Simulation summary

gas-phase HCl activation by RhH(CO)3 through oxidative addition to yield RhH2Cl(CO)3
functional: PBE0-D3(BJ)//ωB97X-D3(BJ)
remark: the same calculation in ωB97M-V missed its lab check on activation energies
enthalpic barrier at 298 K from infinitely separated reactants along the singlet reaction path: 43.1 kJ mol⁻¹

GaN (P63mc), inversion domain boundary of the type IDB* on (11-20), repeated every 30 Å
functional: TASK on r2SCAN geometries
remark: not checked against measurements; a shift away from the gap comes only from the repetition
calculated bandgap narrowing: -0.003 eV
valence band maximum relative to that of the perfect crystal: 0.017 eV
ΔEc relative to the perfect crystal (positive = higher in energy): 0.020 eV

gaseous BiMe2(SiMe3)
functional: PBE0-D3(BJ)
dipole moment of the molecule, μ: 0.68 D
E_HOMO: -6.08 eV
calculated E_gap (HOMO-LUMO): 5.76 eV
ZPE correction to the electronic energy: 480.4 kJ mol⁻¹
standard-state entropy at 298 K: 500 J/(mol K)
wavenumber of the strongest IR-active mode in the harmonic approximation: 857 cm-1

anatase-type TiO2 containing 1 oxygen vacancy and 2 Ti-site Er for every 12 formula units, lowest arrangement found, stress-free, space group P1
functional: HSE06 on r2SCAN+rVV10 geometries
remark: not checked against measurements; 4f levels left out
calculated bandgap: 4.29 eV

a Ga dangling bond (backed by three N) near the interface of Si3N4 on the polar faces of GaN, 0.6 Å into the GaN from interface 1, the Ga face, (0001), of GaN against Si3N4, total charge 0, reaction: Ga-H + H′2 → Ga-H′ + HH′
functional: r2SCAN
remark: one path at one site in one model; the H2 is bound to the site; not checked against measurements
forward energy barrier: 0.70 eV

intermediate of the gas-phase oxygen transfer Co(CO)3 + N2O → CoO(CO)3 + N2, doublet, with both the old and the new bonds
functional: ωB97X-D3(BJ)
remark: spin-contaminated
scissile N–O bond distance: 1.37 angstrom
N-O Mayer bond order (bond broken by the reaction): 1.06
distance between the Co and O atoms that become bonded in the reaction: 1.97 angstrom
Mayer bond order of the Co–O bond formed in the reaction: 0.59

β-N4Si3 (P63/m, No. 176), silicon-site phosphorus, charge -2, spin 1/2, about C1 symmetry
functional: HSE06
remark: this charge is never the stable one
total spin population on the N atoms: 0.32 electrons
total spin population on the P atoms: 0.57 electrons
total spin population on the Si atoms: 0.11 electrons

amorphous 2:2:1 indium-gallium-zinc oxide, In atom (neighbours O at 2.13, 2.16, 2.26, 2.41 and 2.44 Å; H at 1.89 Å; nearest metal In at 3.25 Å; 1.89 Å from the defect) at interstitial H (charge -1; as H on metal; nearest metals In at 1.9 Å, In at 2.0 Å, Zn at 2.5 Å, Ga at 2.7 Å and Zn at 3.1 Å)
functional: LAK ΔSCF on r2SCAN geometries
remark: not checked against measurements; a learned potential made the glass; usually not the lowest form at this charge; includes a lasting rearrangement of the glass; without the cell's charged background, about 0.2 eV higher per unit of positive charge
In 3d core-level binding energy shift relative to the In average in the defect-free film: 0.45 eV

gas-phase reaction Ti(SiMe3)(NMe2)3 → Ti(NMe2)3 + SiMe3
functional: CCSD(T)//PBE0-D3(BJ)
remark: not checked against measurements
bond dissociation enthalpy at 298 K: 248.6 kJ mol⁻¹

Si(OEt)4 adsorbed on bare β-Ga2O3(010), coverage 0.73 per nm², intact
functional: r2SCAN+rVV10
remark: the surface is metastable, as it has a lower form; a bond of the surface opens
d_min(O_ads-Ga_surf): 1.88 angstrom
d_min(Si_ads-O_surf): 1.76 angstrom
maximum change in Si–O bond length upon adsorption: 0.254 angstrom
maximum change in C–O bond length upon adsorption: 0.037 angstrom

MoF* → Mo* + F* on Si-terminated Mo5Si3(110)
functional: rev-vdW-DF2
remark: this method puts whole depositions too far uphill
reaction energy with each species adsorbed separately: 0.84 eV

reaction Hdmap* → dmap* + H* on Al-terminated θ-CuAl2(001), Hdmap: 1-dimethylamino-2-propanol, dmap: 1-dimethylamino-2-propoxide
functional: harmonic transition-state theory on r2SCAN+rVV10//rev-vdW-DF2
remark: the same calculation in rev-vdW-DF2 missed its lab check on barriers
log10(kf/s⁻¹) at 200 °C: 11.7
log10(kf/s⁻¹) at 300 °C: 11.9
log10(kf/s⁻¹) at 400 °C: 12.1
log10 of the reverse rate constant in s⁻¹ at 300 °C, per site at unit coverages: -1.6
log10 of the reactive sticking coefficient at 300 °C: 0.0

substitutional nitrogen (N_O) near the interface in an amorphous HfO2-on-InGaZn4O7 stack, both layers amorphous, 0.5 Å into the amorphous InGaZn4O7 from interface 1
functional: HSE06
remark: one site in one model; shallow levels aren't counted; its depth differs with its charge
stable charge state at the VBM of amorphous InGaZn4O7: 2 e
q(EF = E_CBM), a-InGaZn4O7: -1 e

Si40C44H60 model of a-SiC:H at 42 at% H, reaction Si-Si + HCl → Si-Cl + H-Si of one molecule with one Si-Si bond, at one 2.4 Å bond picked as typical, with the attacked Si bonded to 1 H, 1 C and 2 Si, and the leaving Si to 3 C and 1 Si at angles of 89°, 111° and 119° to the bond
functional: r2SCAN+rVV10
remark: this method missed its lab check on reaction energies; the glass is a bond-switching model
ΔrG at 25 °C and gas partial pressures of 1 bar each: 1.11 eV
ΔrG at 400 °C and gas partial pressures of 1 bar each: 1.73 eV
ΔrG at 900 °C and gas partial pressures of 1 bar each: 2.53 eV

gas-phase reaction LaCp3 + H2O → LaCp2(OH) + CpH
functional: PBE0-D3(BJ)
remark: not checked against measurements; the saddle lies below the separated products; the barrier from the reactants' complex may be much higher
ΔH‡ (298 K), one step, relative to separated reactants: 27.7 kJ mol⁻¹
Eyring activation entropy of one step at 298 K and 1 bar, with separated reactants as reference: -133 J/(mol K)

gaseous CF3CH=CHF⁻, doublet, anion of: (E)-1,3,3,3-tetrafluoropropene
functional: ωB97X-D3(BJ)
remark: the ion is at best metastable
zero-point vibrational energy (ZPVE): 1.233 eV